Computed values

one Cl atom on free-standing pristine monolayer 1H-WS2 (at the transition state for passing through) was studied in HSE06-D3(BJ) on r2SCAN+rVV10 geometries, where its net spin moment equals 1 μB and its calculated gap between the filled and empty levels at Γ (in a periodic sheet of 81 atoms) equals 0.59 eV.
an O vacancy near the nitrided SiO2/4H-SiC interface (polar faces) (interface 1: nitrided SiO2/4H-SiC(0001), Si face, depth into amorphous SiO2: 4.6 Å, site coordination: 2 Si) was studied in HSE06 (remark: one site in one model), where its net spin moment (charge state 0) equals 0.00 μB and its shortest distance across the vacancy, Si-Si (charge state 0) equals 2.57 Å.
Within HSE06, missing O atom with N added, near the boundary of amorphous HfO2 on amorphous In3GaZn2O8 (0.5 Å deep in a-In3GaZn2O8, measured from interface 1) (remark: one site in one model) is found to have a net spin moment (charge state -1) of 0.00 μB, a length of the N atom's shortest bond, to Ga (charge state -1) of 1.833 Å and an intrinsic atomic orbital (IAO) charge of the N atom (charge state -1) of -1.12 e.
an O vacancy with added 2 H near the interface of orthorhombic Hf0.5Zr0.5O2(100) on amorphous SiO2 (at a depth of 0.7 Å in orthorhombic Hf0.5Zr0.5O2, measured from interface 1) was studied in HSE06 (remark: one site in one model), where its net spin moment (charge state +2) equals 0.00 μB.
an O vacancy near the interface of amorphous HfO2 on amorphous Al2O3 (3.1 Å into the amorphous Al2O3 from interface 2, at a site bonded to 3 Al) was studied in HSE06 (remark: one site in one model; the defect moves or rebonds away from this site), where its net spin moment (charge state +2) equals 0.00 μB and its shortest distance across the vacancy, Al-Al (charge state +2) equals 3.05 Å.
Within HSE06, near-interfacial H_i defect in an a-ZrO2/a-SiO2 stack (depth of 4.6 Å in amorphous ZrO2 from interface 1, 1 O neighbor(s) in charge state +1, 3 Zr neighbor(s) in charge state -1) (remark: one site in one model; its depth differs with its charge) is found to have a net spin moment (charge state -1) of 0.00 μB, a length of the H atom's shortest bond, to Zr (charge state -1) of 1.976 Å and an intrinsic atomic orbital (IAO) charge of the H atom (charge state -1) of -0.26 e.
a Si dangling bond (backed by one Ge, one O and one Si) with added H near the interface of HfO2/SiO2 on Si0.5Ge0.5(001) strained to Si (0.6 Å into the Si0.5Ge0.5 from interface 1, the upper (001) face of Si0.5Ge0.5 against SiO2) was studied in HSE06 (remark: one site in one model), where its net spin moment (charge state 0) equals 0.00 μB.
Within HSE06, an N dangling bond (backed by two Si) with added H near the interface of SiO2 on Si3N4 (6.0 Å deep in a-Si3N4, measured from interface 2) (remark: one site in one model) is found to have a net spin moment (charge state 0) of 0.00 μB.
Within HSE06, Nb_Mo–H_ad complex in free-standing monolayer 2H-MoTe2 (remark: the same atoms are lower as another defect; such sites, shapes and spins missed their lab check) is found to have a net spin moment (charge +1) of 1 μB, a distance from the Nb atom to its nearest neighbour, H (charge +1) of 1.83 Å, a Bader charge of the Nb atom (charge +1) of 1.19 e, a distance from the H atom to its nearest neighbour, Nb (charge +1) of 1.83 Å, a Bader charge of the H atom (charge +1) of -0.24 e and a net spin moment (charge 0) of 0.0 μB.
near-interfacial V_O in an amorphous Al2O3/SiO2 bilayer, both layers amorphous (3-coordinated site (all Al) in amorphous Al2O3, 2.1 Å away from interface 2) was studied in HSE06 (remark: one site in one model), where its net spin moment (charge state +2) equals 0.00 μB and its shortest distance across the vacancy, Al-Al (charge state +2) equals 3.12 Å.
Zn on Sn's site in free-standing monolayer SnS (puckered) was studied in HSE06 (remark: such sites, shapes and spins missed their lab check), where its net spin moment (charge 0) equals 0.0 μB, its distance from the Zn atom to its nearest neighbour, S (charge 0) equals 2.26 Å, its Bader charge of the Zn atom (charge 0) equals 0.94 e, its net spin moment (charge -1) equals 1 μB, its distance from the Zn atom to its nearest neighbour, S (charge -1) equals 2.34 Å and its Bader charge of the Zn atom (charge -1) equals 0.96 e.
Within HSE06, an O vacancy with added 2 F near the interface of Si4O5N2 on Si(001) (0.3 Å into the amorphous Si4O5N2 from interface 1) (remark: one site in one model) is found to have a net spin moment (charge state 0) of 0.00 μB.
Within HSE06, vanadium on Mo's site in free-standing monolayer MoS2 (2H) under 2% biaxial tension (remark: such sites, shapes and spins missed their lab check) is found to have a net spin moment (charge +1) of 0.0 μB, a distance from the V atom to its nearest neighbour, S (charge +1) of 2.35 Å, a net spin moment (charge 0) of 1 μB, a distance from the V atom to its nearest neighbour, S (charge 0) of 2.37 Å, a Bader charge of the V atom (charge 0) of 1.49 e and a net spin moment (charge -1) of 0.0 μB.
N on O's site with added H near the interface of amorphous HfO2 on amorphous InGaZn4O7 (6.7 Å into the amorphous InGaZn4O7 from interface 1) was studied in HSE06 (remark: one site in one model), where its net spin moment (charge state 0) equals 0.00 μB.
missing O atom with N added, near the boundary of amorphous Al2O3 on amorphous InGaZnO4 (2.0 Å deep in a-Al2O3, measured from interface 2) was studied in HSE06 (remark: one site in one model), where its net spin moment (charge state 0) equals 1 μB, its length of the N atom's shortest bond, to Al (charge state 0) equals 1.851 Å, its intrinsic atomic orbital (IAO) charge of the N atom (charge state 0) equals -0.75 e and its largest Hirshfeld spin of one atom, on N (charge state 0) equals 0.75 μB.
a normal Si-Si bond near the interface between SiO2 and Si0.75Ge0.25(001) strained to the Si lattice constant (distance into Si0.75Ge0.25 from interface 1: 1.6 Å, first coordination shell of 1 O and 3 Si) was studied in HSE06 (remark: one site in one model), where its net spin moment (charge state 0) equals 0.00 μB and its shortest distance across the vacancy, Si-Si (charge state 0) equals 2.33 Å.